Calculated properties

| compound | system | method | remark | result |
|---|---|---|---|---|
| free-standing ZrO2 slab (parent phase: monoclinic P21/c, orientation: (-111), cation layers: 10) | unpassivated | r2SCAN+rVV10 | not checked against measurements | layer-averaged bond length for cation layer 1 (layer 1 outermost, both faces averaged) 2.123 angstrom; layer-averaged bond length for cation layer 2 (layer 1 outermost, both faces averaged) 2.143 angstrom; layer-averaged bond length for cation layer 3 (layer 1 outermost, both faces averaged) 2.143 angstrom; layer-averaged bond length for cation layer 4 (layer 1 outermost, both faces averaged) 2.143 angstrom; layer-averaged bond length for cation layer 5 (layer 1 outermost, both faces averaged) 2.143 angstrom |
| freestanding (011)-oriented HfO2 thin film 8 cation layers thick, cut from the ferroelectric orthorhombic Pca2_1 phase | bulk polarization along c, 1×2 supercell, OH⁻ on the positive termination and H⁺ on the negative one, each at a coverage of 3 per 74 Å² cell | r2SCAN+rVV10 | not checked against measurements; it may have no barrier to the lower form; only metastable | mean cation–anion bond length in cation layer 1 (numbered from the positively polarized face) 2.067 angstrom; mean cation–anion bond length in cation layer 2 (numbered from the positively polarized face) 2.131 angstrom; mean cation–anion bond length in cation layer 3 (numbered from the positively polarized face) 2.134 angstrom; mean cation–anion bond length in cation layer 4 (numbered from the positively polarized face) 2.131 angstrom; mean cation–anion bond length in cation layer 5 (numbered from the positively polarized face) 2.131 angstrom; mean cation–anion bond length in cation layer 6 (numbered from the positively polarized face) 2.129 angstrom |
| a free-standing (110) film of 3 cation layers cut from tetragonal (P42/nmc) Hf0.5Zr0.5O2 | indexed on a 3.6 × 3.6 × 5.2 Å cell, Hf and Zr in alternate planes, bare | r2SCAN+rVV10 | not checked against measurements; the film left that phase as it relaxed, and what it became depends on the search | layer-averaged bond length for cation layer 1 (layer 1 outermost, both faces averaged) 2.037 angstrom; layer-averaged bond length for cation layer 2 (layer 1 outermost, both faces averaged) 2.070 angstrom |